| formula | case | theory | remark | length of the Hf–N bond [angstrom] | minimum Hf–C bond length [angstrom] | maximum bond distance r$_{max}$(Hf–C) [angstrom] | closest Hf–O contact distance to the surface [angstrom] | distance from Hf to the farthest surface O atom bonded to it [angstrom] | height above the topmost non-hydrogen atom of the adsorbate-free surface [angstrom] |
|---|---|---|---|---|---|---|---|---|---|
| hydroxylated hexagonal La2O3(0001), with 10.0 OH per nm² | Hf atom (in C7H11HfN; bonded to N and 5 C, and to 2 O of the surface) of the adsorbed product of the step O-H* + O-Hf(C5H5)(NMe2)2* → (O)2Hf(C5H5)(NMe2)* + HNMe2 (earlier: HfCp(NMe2)3 binds at O-H and loses NMe2 as HNMe2), coverage 0.83 per nm² | r²SCAN+rVV10 | one of several forms of this termination; the surface is metastable, as it has a lower form; the product may have lower forms | 2.12 | 2.55 | 2.62 | 1.90 | 1.93 | 1.2 |